We ran r²SCAN on FeCu4S4 in I-42m and found that its formation energy per atom is -0.40 eV per atom.

When BaCu2P4 in Fddd is calculated with HSE06 (remark: doubtful: it includes the strain energy of another functional's geometry), the formation energy per atom is -0.56 eV per atom.